| Compound | Case | Theory | Remark | Result |
|---|---|---|---|---|
| S diffusion along the coincidence interface of Cu(111) with bcc Ta(110) | 14:10 coincidence cell, rotation angle 10.2°, Ta strained by 3.1% and -2.7% | RPBE | the same calculation in r2SCAN missed its lab check; an idealized interface | relative energy of substitutional S, referenced to the most stable S state there 0.52 eV; energy difference between the substitutional S–vacancy pair on Cu sites and the most stable state of S there 0.64 eV; ΔE_int for S (interstitial or interstitialcy, relative to the most stable S state there) 0.00 eV |
| diffusion of sulfur atoms along the Σ9 coincidence-site-lattice symmetric tilt boundary (114)[11̄0] in fcc rhodium | - | GGA-PBEsol | the same calculation in r2SCAN missed its lab check | relative energy of substitutional S, referenced to the most stable S state there 0.00 eV; energy difference between the substitutional S–vacancy pair on Rh sites and the most stable state of S there 0.87 eV; ΔE_int for S (interstitial or interstitialcy, relative to the most stable S state there) 0.13 eV |
| S diffusion along the Σ11 (113)[1-10] symmetric tilt grain boundary in fcc Au | - | GGA-PBEsol | the same calculation in r2SCAN missed its lab check | relative energy of substitutional S, referenced to the most stable S state there 0.00 eV; energy difference between the substitutional S–vacancy pair on Au sites and the most stable state of S there 0.21 eV; ΔE_int for S (interstitial or interstitialcy, relative to the most stable S state there) 0.71 eV |
| S diffusion in bulk hcp Ru | - | r²SCAN | this method missed its lab check | relative energy of substitutional S, referenced to the most stable S state there 0.00 eV; energy difference between the substitutional S–vacancy pair on Ru sites and the most stable state of S there 1.75 eV; ΔE_int for S (interstitial or interstitialcy, relative to the most stable S state there) 2.09 eV |